Computed values

According to r2SCAN with HSE06 band edges, a fluorine-on-oxygen substitution (F<sub>O</sub>) in alpha-Ga<sub>2</sub>O<sub>3</sub> in R-3c, rhombohedral (optimal growth conditions for doping, F at -3.82 eV and O at -3.34 eV on a chemical-potential scale where the pure elements are 0) (remark: not checked against measurements) has an E<sub>form</sub> at the VBM (q = +1) of -3.18 eV and a midgap formation energy of -0.86 eV.
At the r2SCAN with HSE06 band edges level, interstitial Au in wurtzite AlN in P63mc (in the growth that favours it most, with chemical potentials relative to the elements of 0 eV for Au) (remark: a lower state may be missing; not checked against measurements) shows an E<sub>form</sub> at the VBM (q = +1) of 5.61 eV, an E<sub>form</sub> at the VBM (q = 0) of 9.84 eV, an E<sub>form</sub> at the VBM (q = -1) of 14.11 eV, an E<sub>form</sub> at the VBM (q = -2) of 20.16 eV, an E<sub>form</sub> at the VBM (q = -3) of 26.25 eV and a midgap formation energy of 8.41 eV.